Calculated properties

Compound, Space group, System, Method, Volume [Å³ per atom]
GaTlSeTe, P3m1, (0001)-plane biaxial strain: -2.4%, PBE+D3(BJ), 29